DFT results

W4SeS7 (space group R3m); rev-vdW-DF2 (remark: doubtful: it includes the strain energy of another functional's geometry); energy of formation: -0.99 eV/atom
WGeSi (space group I4mm); SCAN (remark: doubtful: it includes the strain energy of another functional's geometry); energy of formation: -0.07 eV/atom